DFT results

- La2RuN3 in Immm: r2SCAN+rVV10 ρ 7.57 g cm⁻³, energy relative to competing phases -32 meV atom⁻¹, cohesive energy 6.09 eV atom⁻¹, total DOS at the Fermi energy 0.04 per eV per atom
- AgGa2Si2As5 in Cc, no. 9: r2SCAN ρ 5.03 g cm⁻³, energy relative to competing phases 51 meV atom⁻¹, cohesive energy 3.41 eV atom⁻¹
- Y5SnS4 in I4/m, no. 87: r2SCAN+rVV10 ρ 5.04 g cm⁻³, energy relative to competing phases 47 meV atom⁻¹, cohesive energy 5.75 eV atom⁻¹, total DOS at the Fermi energy 0.35 per eV per atom
- Ti3NbC3N in P4/mmm, no. 123: r2SCAN ρ 5.79 g cm⁻³, cohesive energy 7.17 eV atom⁻¹, total DOS at the Fermi energy 0.278 per eV per atom
- Cs4KTlTi2O7 in P21: r2SCAN ρ 4.50 g cm⁻³, cohesive energy 4.62 eV atom⁻¹
- AlCrF6 in P312, no. 149: r2SCAN+U ρ 3.88 g cm⁻³
- ScTi4N5 in I4/mmm, no. 139: r2SCAN ρ 5.18 g cm⁻³, energy relative to competing phases 20 meV atom⁻¹, cohesive energy 6.64 eV atom⁻¹, total DOS at the Fermi energy 0.38 per eV per atom
- Sc4Zr3O12 in P-1: r2SCAN ρ 4.81 g cm⁻³, energy relative to competing phases 20 meV atom⁻¹, cohesive energy 7.32 eV atom⁻¹
- CuNOF4 in P2_1/m, no. 11: r2SCAN+rVV10 ρ 3.41 g cm⁻³, energy relative to competing phases -34 meV atom⁻¹, cohesive energy 3.41 eV atom⁻¹
- MnTi2O5 in Cc: r2SCAN+U ρ 4.37 g cm⁻³, energy relative to competing phases 32 meV atom⁻¹
- Pd5Ga2O8 in C2/m: r2SCAN ρ 7.54 g cm⁻³, energy relative to competing phases 57 meV atom⁻¹, cohesive energy 4.27 eV atom⁻¹, total DOS at the Fermi energy 0.10 per eV per atom
- TiTaN2 in P4/mmm, no. 123: r2SCAN ρ 10.56 g cm⁻³, energy relative to competing phases 154 meV atom⁻¹, cohesive energy 7.05 eV atom⁻¹, total DOS at the Fermi energy 0.42 per eV per atom
- AgMg4V3O12 in I-42d, no. 122: r2SCAN ρ 3.98 g cm⁻³, energy relative to competing phases 7 meV atom⁻¹, cohesive energy 5.51 eV atom⁻¹
- AgFe2Se3 in Pnma, no. 62: r2SCAN ρ 5.38 g cm⁻³, energy relative to competing phases 11 meV atom⁻¹, cohesive energy 3.65 eV atom⁻¹
- Be3P2 in Pmma, no. 51: r2SCAN+rVV10 ρ 2.24 g cm⁻³, energy relative to competing phases 73 meV atom⁻¹, cohesive energy 4.01 eV atom⁻¹; vs experiment: Be3P2 (cubic, Ia-3): density = 2.24 g/cm³ (298 K)
- Fe2BiO in I4_1/amd, no. 141: r2SCAN ρ 7.88 g cm⁻³, energy relative to competing phases 403 meV atom⁻¹, cohesive energy 3.93 eV atom⁻¹, total DOS at the Fermi energy 0.45 per eV per atom
- ZnSiS3 in P4_2/mnm, no. 136: r2SCAN ρ 2.84 g cm⁻³, energy relative to competing phases 13 meV atom⁻¹, cohesive energy 3.84 eV atom⁻¹
- Li4Tl(CN2)2(NH2) in Cmm2, no. 35: r2SCAN+rVV10 ρ 3.26 g cm⁻³, energy relative to competing phases 71 meV atom⁻¹, cohesive energy 4.33 eV atom⁻¹
- K2HfReO6 in Fm-3m, no. 225: vdW-DF-cx ρ 7.02 g cm⁻³, energy relative to competing phases -9 meV atom⁻¹, total DOS at the Fermi energy 0.22 per eV per atom
- GaGeSe in P3m1, no. 156: r2SCAN+D4 ρ 5.09 g cm⁻³, energy relative to competing phases 7 meV atom⁻¹
- PbCu2SiTe4 in P3_121, no. 152: r2SCAN ρ 6.19 g cm⁻³, energy relative to competing phases 81 meV atom⁻¹, cohesive energy 3.19 eV atom⁻¹
- Mg6GaO8 in Fm-3m: r2SCAN ρ 3.87 g cm⁻³, energy relative to competing phases 105 meV atom⁻¹, cohesive energy 5.02 eV atom⁻¹, total DOS at the Fermi energy 0.26 per eV per atom
- Nb4N5 in I4/m: r2SCAN ρ 7.24 g cm⁻³, energy relative to competing phases 26 meV atom⁻¹, cohesive energy 6.75 eV atom⁻¹, total DOS at the Fermi energy 0.20 per eV per atom
- CsHfO2F in P4/mmm, no. 123: r2SCAN+rVV10 ρ 7.87 g cm⁻³, energy relative to competing phases 231 meV atom⁻¹, cohesive energy 6.06 eV atom⁻¹